First-principles data

r2SCANh run on La5YO9 (P31m), Sc substituting for La (7-fold site), 1 in 10 finished: theoretical max. energy gap near E_F = 4.985 eV, theoretical HOMO-LUMO energy gap ΔE_HL = 4.985 eV